Calculated properties

When Hf migration by the interstitial mechanism in wurtzite BeO (space group P63mc) (path: the lowest for long-range travel within one plane, charge +2) is calculated with DFT-r2SCAN (remark: a rival form or path lies close; a doubtful electronic state; it may have changed its form; not checked against measurements), the E_m at -2% biaxial (001) in-plane strain is 2.407 eV.